First-principles data

Q: What does r2SCAN give for a Ga atom (bonded to 4 O; 3.52 Å from the defect) at an O vacancy holding two H (charge 0; as one H on metal and a hydroxyl; the missing O was bonded to 3 In; nearest metals In at 2.0 Å, In at 2.1 Å, In at 2.3 Å, Zn at 3.0 Å and Zn at 3.2 Å) in amorphous InGaZnO4 (remark: not checked against measurements; a learned potential made the glass; it may ionize in a larger cell; includes a lasting rearrangement of the glass; with the core hole its sign may differ)?
A: The initial-state Ga 1s binding-energy shift (relative to its element's mean in the defect-free film) is 0.23 eV and the initial-state Ga 1s binding-energy shift (relative to the same atom without the defect) is 0.19 eV.